Computed values

Ba2Pd4PSi3 in P4mm / PET-OMat-S (machine-learned potential) / min. optical phonon freq. at Γ (imag. as negative): 70.70 1/cm
BiSbSeTe<sub>2</sub>, nanosheet, in-plane ε<sub>xx</sub> = ε<sub>yy</sub> = +2% / hybrid DFT (HSE06) (remark: doubtful) / valence band maximum below the vacuum level: 5.57 eV
BaLa<sub>2</sub>Zr in P-6m2 / DFT (PBEsol) (remark: doubtful) / Fermi-surface average of v<sub>F</sub>: 2.447 10⁵ m/s
Ni<sub>3</sub>O<sub>4</sub> spinel, ε<sub>biax</sub> = +3% in the (001) plane, all other strains zero / DFT (PBEsol) / average nearest-neighbor distance: 1.930 Å / minimum first-shell coordination distance d<sub>min</sub> of O: 1.926 Å / longest O–X distance (X = first-shell neighbor): 1.965 Å
HgZnS<sub>2</sub> in P3m1, ordered P3m1 structure with 12% unlike-atom pairs / DFT (PBEsol) / total energy minus that of the P3m1 configuration in which 25% of pairs are unlike: -0.869 meV atom⁻¹
B2 LiMg / DFT (r2SCAN) / theoretical band gap: 0.00 eV
NaBiSn2O6 in P4mm / GLLB-SC / average electron effective mass: 0.33 m_0
AgGaSeTe in Cc, ε<sub>biax</sub> = +2.4% in the (001) plane, all other strains zero / GLLB-SC / hole effective mass m<sub>h</sub>* harmonically averaged over directions: 0.144 m_0